Simulation summary

SnO2 in P4_2/nmc, #137
functional: r2SCAN
density: 7.318 g/cm³
lattice constant a: 3.549 Å
lattice constant c: 5.429 Å
measured: SnO2 (cassiterite, P42/mnm): density 6.99 g/cm³ (pure material)

NbW3CN3 in P3m1
functional: LDA
remark: doubtful: it includes the strain energy of another functional's geometry
energy of formation: -0.66 eV/atom

Ti6CN5 in C2/m, #12, (100) biaxial strain, ε = +2.25%
functional: r2SCAN
density of states within about 0.4 eV of the Fermi level: 0.362 states/eV per atom
energy relative to the unstrained cell: 17.11 meV/atom
mean in-plane stress, positive in tension: 12.58 GPa

Hf5SiN8 in F-43m, #216
functional: PBE
calculated smallest direct gap: 1.178 eV